alpha-GeSe, atomically thin sheet, 2 layers by LDA → cleavage energy Ecl 0.5 J/m2
orthorhombic Sb2S3 (Pnma), atomically thin sheet, 2 layers by PBE+D3(BJ) → cleavage energy Ecl 0.6 J/m2